DFT results

Mn2Fe(001) slab [#15], thickness t = 3.9 Å by vdW-DF-cx (remark: doubtful: it includes the strain energy of another functional's geometry) -> surface energy σ 3.41 J m-2
zircon-type hafnium silicate, Sn_Hf center, 1 of 6 replaced by TM -> substitution energy E_sub 6.29 eV